Calculated properties

* rhombohedral Al$_{13}$P$_2$ (R$\bar{3}$m): PBEsol volume 24.3 Å^3/atom
* rhombohedral Mn$_2$Fe$_3$Pt$_3$ (R3m): PBEsol theoretical bandgap 0.00 eV
* tetragonal NiAu$_4$ (I4/mmm): rVV10 (remark: doubtful: it includes the strain energy of another functional's geometry) E$_f$ 0.06 eV/atom
* CdBi2S4 (R-3m): rev-vdW-DF2 electron effective mass 0.21 mₑ
* Nb2W5 (R-3m), -2% biaxial strain in the (11-20) plane: r²SCAN volume 16.1 Å^3/atom
* hexagonal PdNi$_4$In (P$\bar{6}$m2): MS-B86bl theoretical bandgap 0.00 eV
* trigonal ordered HfS$_{0.2}$Se$_{1.8}$ (P3m1): HISS+SOC theoretical bandgap 1.24 eV
* TaNbS4 (P-3m1), +2% biaxial strain in the (0001) plane: HSE06+D3(BJ) N(E) within ~0.4 eV of E$_F$ 0.591 states/eV per atom, strain energy E$_s$ 12.10 meV per atom, average in-plane stress (tensile positive) 5.389 GPa
* orthorhombic ordered Hf$_{0.25}$Ti$_{0.75}$O$_2$ (C222): LAK (remark: doubtful: it includes the strain energy of another functional's geometry) E$_f$ -3.53 eV/atom
* tetragonal Sr$_2$LiAuO$_4$ (P4/mmm): LDA hole effective mass m$_h$* harmonically averaged over directions 1.243 mₑ
* monoclinic ordered Sn$_{0.375}$Ge$_{0.625}$S (Cm): PBEsol E$_f$ -0.35 eV/atom
* monoclinic C$_4$Te$_6$ (P2$_1$/c), at a pressure of 4 GPa: r2SCAN+D3(BJ) (remark: doubtful: the gap is so narrow that the bands may be crossed or inverted) theoretical direct band gap 0.290 eV
* NiAg4Al5 (P3m1), -3% biaxial strain in the (0001) plane: r²SCAN volume 15.1 Å^3/atom
* tetragonal CoNiCuAl (P4mm), keeping the RuNiCuAl lattice: PBEsol N(E) within ~0.2 eV of E$_F$ 1.070 states/eV per atom, avg. Fermi velocity v$_F$ 2.246 10⁵ m/s, spin polarization near the Fermi level -64.15 %, maximum local spin moment 1.706 Bohr magnetons
* trigonal KMoOsO$_6$ (P312): PBEsol (remark: doubtful: two programs disagree under PBEsol) magnetic moment 0.15 μ_B/atom
* rhombohedral YSc$_2$In$_2$N$_5$ (R3m), uniaxial [0001] strain of +1.5%, laterally clamped: r²SCAN electron effective mass 0.41 mₑ